Simulation summary

Calculations on interstitial H near the interface of Si3N4 on the polar faces of Al0.25Ga0.75N (5.7 Å into the amorphous Si3N4 from interface 2, the N face, (000-1), of Al0.25Ga0.75N against Si3N4, bonded to 1 N at charge +1, bonded to 1 Si at charge -1) with hybrid DFT (HSE06) (remark: one site in one model; one charge is only metastable; its rebonding leaves an atom further out short of a bond; the H stays a proton, with its electrons on the stack's own atoms; this method missed its lab check) yield a defect transition level (+1/0) above EV of Al0.25Ga0.75N of 4.55 eV, a (+1/0) charge transition level below the CBM of Al0.25Ga0.75N of -0.83 eV, an Et − Ev (+1/0), a-Si3N4 of 3.84 eV and a CTL (+1/0) depth below the a-Si3N4 CBM of 0.61 eV.
Calculations on an Al vacancy near the interface of SiO2 on the polar faces of Al0.25Ga0.75N (1.4 Å into the Al0.25Ga0.75N from interface 2, the N face, (000-1), of Al0.25Ga0.75N against SiO2, at a site bonded to 4 N) with TASK (remark: one site in one model; the defect moves or rebonds away from this site; includes a wider rearrangement of the stack; not converged with the cell's size; the same calculation in HSE06 missed its lab check) yield a defect transition level (+2/+1) above EV of Al0.25Ga0.75N of 1.02 eV.